Simulation summary

compound; symmetry; system; method; remark; energy of substitution [eV]
Ag₂PbBr₄; C2/m; S substituting for Br (S_Br) (2-fold site), 1-in-16 replacement; mBEEF; doubtful: it includes the strain energy of another functional's geometry; 1.74
Pd₃Bi₂MnO₈; P-1; Pb substituting for Bi (Pb_Bi), 1-in-4 replacement; DFT (PBEsol); -; 0.02
ZrTaCSn; P-3m1; O substituting for C (O_C) (next to 6 Zr), 1-in-8 replacement; MACE-MPA-0 (machine-learned potential); -; -2.79
rhombohedral Sb2Te3; R-3m; Li substituting for Sb, 1 in 14; rVV10; -; -0.64
Ba₂VS₄; P2₁/m; Cr substituting for vanadium (Cr_V), 1-in-4 replacement; DFT (PBEsol); -; 0.86
NaCuHf₂Se₅; P2₁/m; Zn substituting for Cu (Zn_Cu), 1-in-4 replacement; r²SCAN+D3(BJ); -; 0.19
Cr₃Au₅; Cmmm; Mn substituting for Cr (Mn_Cr) (next to 8 Au and 4 Cr), 1-in-12 replacement; MACE-MPA-0 (machine-learned potential); not the ground state; -0.71
MnP-type WP; -; B substituting for P (B_P), 1-in-16 replacement; DFT (r2SCAN); -; 1.02
L12 PdCu₃; Pm-3m; Ta substituting for Pd (Ta_Pd), 1-in-8 replacement; AM05; doubtful: it includes the strain energy of another functional's geometry; 1.35
α-Zn₃P₂; P4₂/nmc; vanadium substituting for Zn (site 3 of 3), 1-in-24 replacement; MACE-MPA-0 (machine-learned potential); -; 0.25
LiSrBi; Pnma; Na substituting for Sr (Na_Sr), 1-in-8 replacement; hybrid DFT (HSE06); doubtful: it includes the strain energy of another functional's geometry; 1.74
tetragonal zircon BiVO₄; -; Cd substituting for Bi (Cd_Bi), 1-in-6 replacement; SCAN; doubtful: it includes the strain energy of another functional's geometry; 2.06
SiO2; P21/c; Ga substituting for Si (site 3 of 4), 1 in 16; DFT (r2SCAN); -; 6.14
MgScPtAu; F-43m; Cd substituting for Au (Cd_Au), 1-in-16 replacement; r²SCAN+D3(BJ)-ATM; -; 0.91
TaSi₂; P3₁12; W substituting for Ta (W_Ta), 1-in-9 replacement; DFT (r2SCAN); -; 0.68
Rh₄Zn₂SnSi; P4/mmm; Sb substituting for Sn (Sb_Sn), 1-in-4 replacement; DFT-LDA; doubtful: it includes the strain energy of another functional's geometry; 0.62